Calculated properties

Within DFT (PBEsol), a carbon atom occupying a nitrogen lattice site (site 5 of 7) in rhombohedral Hf5ZrVN7 (R3m) (4.76% C substitution) (remark: doubtful) is found to have a lattice constant a of 3.167 Å, a unit-cell parameter c of 53.72 Å, an average distance from the dopant site to its 6 nearest neighbors of 2.249 Å and an atomic volume change ΔΩ/Ω0 of 0.534 %.
Within DFT (r2SCAN), the (11-20) facet of rhombohedral Cs5CuBi2 (R-3m) (slab thickness = 6.4 Å) is found to have an ionization potential (IP) of 1.5 eV.